Calculated properties

clean (100) surface of tungsten, recoil ejection of W from the surface, kick 25° from the outward normal at a random open azimuth to the outermost W atom with 9 W-W bonds to the surface, 0.80 nm² cell at 0 K, single trajectory after a 13.4 eV recoil; r2SCAN molecular dynamics; restoring force on W at 153.09 fs: 1.70 eV/Å; restoring force on W at 194.86 fs: 1.11 eV/Å; restoring force on W at 251.62 fs: 0.56 eV/Å; restoring force on W at 319.02 fs: 0.26 eV/Å